Simulation summary

Q: What does r²SCAN give for a neutral gold-site vacancy in Au$_{2}$Cs$_{3}$I (space group P4/mmm, No. 123) (24-atom cell) (remark: doubtful: the moment doesn't fit the electron count, so bands are partly filled on this k-mesh)?
A: The net spin moment of the cell is 0.833 μB and the largest spin moment on one atom is 0.009 μB.

Task: estimate the LDA result for a neutral phosphorus-site vacancy (site 1 of 2) in Mg$_{2}$NaKP$_{2}$ (space group P4mm, No. 99) (24-atom cell) (remark: doubtful: the moment doesn't fit the electron count, so bands are partly filled on this k-mesh).
Answer: net spin moment of the cell 0.685 μB and largest spin moment on one atom 0.025 μB

Task: estimate the GGA-PBEsol result for Se substituting for In in In2S3 (space group R-3c) (6.25% Se) (remark: doubtful).
Answer: net spin moment of the cell 0.466 μB and largest spin moment on one atom 0.113 μB

Task: estimate the r²SCAN result for neutral antisite arsenic on the aluminum sublattice (site 1 of 2) in Al$_{2}$Ga$_{6}$AsSb$_{7}$ (space group P3m1, No. 156) (48-atom cell) (remark: doubtful).
Answer: net spin moment of the cell 0.222 μB and largest spin moment on one atom 0.030 μB